At the r2SCAN molecular dynamics level, one impact of a neutral 25 eV He atom on restructured variant of non-crystalline Si3N4 carrying both NH and F (incident along the normal, on a line that passes 1.77 Å from H 0.7 Å above the top and 1.30 Å from N at the top, slab at 0 K, depths below the host's highest atom, negative above it) (remark: one trajectory, not a mean; a learned potential made the glass) shows a projectile's kinetic energy 11.9 fs into the simulation of 9.66 eV, a projectile's kinetic energy 13.1 fs into the simulation of 10.46 eV, a projectile's kinetic energy 27.5 fs into the simulation of 8.76 eV, a projectile's kinetic energy 42.1 fs into the simulation of 13.38 eV, a projectile's kinetic energy 55 fs into the simulation of 13.25 eV and a projectile's kinetic energy 70.4 fs into the simulation of 13.56 eV.